DFT results

Within optB88-vdW, Ca$_2$AgAuP$_2$ (space group No. 12) (remark: doubtful: it includes the strain energy of another functional's geometry) is found to have a mixing energy relative to CaAuP and CaAgP in the P63/mmc structure of 3.928 meV per atom.